First-principles data

indium zinc oxide (amorphous, 5 In per 1 Zn), Zn atom (neighbours O at 1.93, 1.95 and 1.95 Å; H at 1.71 Å; nearest metal In at 2.92 Å; 1.71 Å from the defect) at an O vacancy holding one H (charge +1; as H on metal; the missing O was bonded to 1 In and 2 Zn; nearest metals In at 1.8 Å, Zn at 2.1 Å, Zn at 2.7 Å, In at 3.6 Å and In at 3.6 Å) by DFT (r2SCAN) (remark: such values missed their lab check; a learned potential made the glass) => ⁶⁷Zn quadrupolar coupling constant C_Q -19.3 MHz, quadrupole asymmetry parameter η 0.76
the reaction Mo((CH3)3CN)2(N(CH3)2)2* + H* → Mo((CH3)3CN)2(N(CH3)2)* + HN(CH3)2* on Mo(111) by optB88-vdW//rev-vdW-DF2 (remark: the same calculation in rev-vdW-DF2 missed its lab check; only an estimate, as no saddle converged) => activation energy relative to the separately adsorbed reactants 0.08 eV
sinoite (Si₂N₂O), Sb replacing Si (Sb_Si), in the q = -1 charge state by DFT (r2SCAN) (remark: such values missed their lab check) => initial-state Si 2p ΔBE referenced to the defect-free host (1 atom, distance to defect center 3.0 Å, algebraic maximum over 3 nonequivalent sites at that distance) -0.67 eV, N 1s initial-state CLS (binding-energy scale, perfect-crystal reference) of one atom at a distance of 3.0 Å from the defect centre -0.44 eV, Si 2p initial-state CLS (binding-energy scale, perfect-crystal reference) of one atom at a distance of 3.1 Å from the defect centre -1.03 eV, O 1s initial-state CLS (binding-energy scale, perfect-crystal reference) of one atom at a distance of 3.1 Å from the defect centre -0.52 eV, Si 2p ΔBE (initial state, defective minus perfect crystal, 2-atom average at 3.3 Å from the defect center) -0.80 eV, N 1s initial-state CLS (binding-energy scale, perfect-crystal reference) of one atom at a distance of 3.4 Å from the defect centre -0.30 eV
indium gallium oxide (amorphous, 1 In per 5 Ga), Ga atom (bonded to 5 O at 1.81 to 2.09 Å), pristine, quenched model 2 by LAK on r2SCAN geometries (remark: such values missed their lab check; a learned potential made the glass) => nuclear quadrupole coupling constant C_Q of ⁷¹Ga -25.3 MHz